Simulation summary

formula & symmetry & theory & result & experiment \\
\hline
PtFeCo$_{3}$Ni$_{3}$ & P4mm, tetragonal & MACE-MPA-0 (machine-learned potential) & Voigt–Reuss–Hill shear modulus 97.61 GPa; E$_{VRH}$ 252.1 GPa; elastic modulus C$_{11}$ 286.1 GPa; elastic modulus C$_{12}$ 150.4 GPa; elastic modulus C$_{13}$ 163.0 GPa; elastic modulus C$_{33}$ 286.6 GPa & - \\
Cd5SeTe4 & R3m & Stillinger-Weber (force field) & Voigt–Reuss–Hill shear modulus 21.52 GPa; E$_{VRH}$ 55.62 GPa; elastic modulus C$_{11}$ 75.47 GPa; elastic modulus C$_{12}$ 30.52 GPa; elastic modulus C$_{13}$ 27.69 GPa; elastic modulus C$_{33}$ 78.50 GPa & - \\
GeTiO4 & F-43m & PET-OMat-S (machine-learned potential) & Voigt–Reuss–Hill shear modulus 21.59 GPa; E$_{VRH}$ 60.33 GPa; elastic modulus C$_{11}$ 115.7 GPa; elastic modulus C$_{12}$ 88.47 GPa; elastic modulus C$_{44}$ 29.41 GPa; Poisson's ratio from the Hill-averaged bulk and shear moduli 0.397 & - \\
B1 InN & - & GFN1-xTB (tight binding) & Voigt–Reuss–Hill shear modulus 71.91 GPa; E$_{VRH}$ 180.7 GPa; elastic modulus C$_{11}$ 288.1 GPa; elastic modulus C$_{12}$ 41.67 GPa; elastic modulus C$_{44}$ 49.36 GPa & - \\
InGa$_{2}$Sb$_{3}$ & I-4m2, tetragonal & PET-OMat-S (machine-learned potential) & Voigt–Reuss–Hill shear modulus 22.51 GPa; E$_{VRH}$ 56.86 GPa; elastic modulus C$_{11}$ 72.81 GPa; elastic modulus C$_{12}$ 15.87 GPa; elastic modulus C$_{13}$ 30.64 GPa; elastic modulus C$_{33}$ 60.29 GPa & - \\
In$_{3}$GaP$_{4}$ & P-43m, cubic & r²SCAN+rVV10 & Voigt–Reuss–Hill shear modulus 39.18 GPa; E$_{VRH}$ 100.1 GPa; elastic modulus C$_{11}$ 110.1 GPa; elastic modulus C$_{12}$ 57.39 GPa; elastic modulus C$_{44}$ 51.10 GPa & - \\
Sc6AlN7 & R-3m & PET-OMAD-S (machine-learned potential) & Voigt–Reuss–Hill shear modulus 155.3 GPa; E$_{VRH}$ 369.7 GPa; elastic modulus C$_{11}$ 413.5 GPa; elastic modulus C$_{12}$ 94.60 GPa; elastic modulus C$_{13}$ 86.11 GPa; elastic modulus C$_{33}$ 427.9 GPa & - \\
InGa$_{3}$Al$_{2}$P$_{6}$ & Pm, monoclinic & SevenNet-l3i5 (machine-learned potential) & Voigt–Reuss–Hill shear modulus 38.79 GPa; E$_{VRH}$ 98.59 GPa; Poisson's ratio from the Hill-averaged bulk and shear moduli 0.271; Vickers hardness (empirical model) 5.858 GPa; polycrystalline longitudinal elastic wave velocity v$_{l}$ 5.854 km s⁻¹; transverse wave speed c$_{T}$ in a polycrystalline solid 3.282 km s⁻¹ & - \\
Ta2Ga & P63/mmc & MACE-MPA-0 (machine-learned potential) & Voigt–Reuss–Hill shear modulus 69.74 GPa; E$_{VRH}$ 187.7 GPa; elastic modulus C$_{11}$ 332.0 GPa; elastic modulus C$_{12}$ 204.6 GPa; elastic modulus C$_{13}$ 96.19 GPa; elastic modulus C$_{33}$ 373.6 GPa & - \\
CuCo$_{2}$Ni$_{3}$ & C2/m, monoclinic & MACE-MPA-0 (machine-learned potential) & Voigt–Reuss–Hill shear modulus 95.87 GPa; E$_{VRH}$ 247.2 GPa & - \\
Ge & - & Tersoff (force field) & Voigt–Reuss–Hill shear modulus 58.05 GPa; E$_{VRH}$ 138.7 GPa; elastic modulus C$_{11}$ 138.5 GPa; elastic modulus C$_{12}$ 44.43 GPa; elastic modulus C$_{44}$ 66.83 GPa & shear modulus 54.8 GPa, Young's modulus 138 GPa, C11 126 GPa (cubic, single crystal), C12 48.8 GPa (diamond structure, elastic wave velocity), C44 67 GPa (single crystal, 293 K, ultrasonic) \\
CdZnTe$_{2}$ & I-42d, tetragonal & Stillinger-Weber (force field) & Voigt–Reuss–Hill shear modulus 20.31 GPa; E$_{VRH}$ 53.39 GPa; elastic modulus C$_{11}$ 68.76 GPa; elastic modulus C$_{12}$ 35.02 GPa; elastic modulus C$_{13}$ 38.07 GPa; elastic modulus C$_{33}$ 71.00 GPa & - \\